In3S4 (P3m1, trigonal) by linear response in r²SCAN => electron-phonon coupling λ in r2SCAN 0.42
Na4F (R-3m, rhombohedral) by linear response in r²SCAN => electron-phonon coupling λ in r2SCAN 0.17
Tm5Pb3Ge (C2/m, monoclinic) by linear response in r²SCAN => electron-phonon coupling λ in r2SCAN 0.30
MgZr3 (Pm-3m) by linear response in r²SCAN => electron-phonon coupling λ in r2SCAN 0.56
Cu4Se5S (Pmmn, orthorhombic) by linear response in r²SCAN => electron-phonon coupling λ in r2SCAN 0.71
TiNb6Al (R-3m) by linear response in r²SCAN => electron-phonon coupling λ in r2SCAN 1.03
Ti3NbW2C6 (C2/m) by linear response in r²SCAN => electron-phonon coupling λ in r2SCAN 0.88
ErTi2Pt9 (P4/mmm) by linear response in r²SCAN => electron-phonon coupling λ in r2SCAN 0.14
MgZr3P4 (Pm-3m, cubic) by linear response in r²SCAN => electron-phonon coupling λ in r2SCAN 0.50
HfZr2Pd (Cmcm, orthorhombic) by linear response in r²SCAN => electron-phonon coupling λ in r2SCAN 0.78
HfTiPt6 (P6_3/mmc, hexagonal) by linear response in r²SCAN => electron-phonon coupling λ in r2SCAN 0.080
D03 LaMg3 by linear response in r²SCAN => electron-phonon coupling λ in r2SCAN 0.29